1. ordered Ca0.5Ba0.5ZrO3 (P4mm): SevenNet-l3i5 (machine-learned potential) total-energy difference E − E_P4/mmm -11.26 meV per atom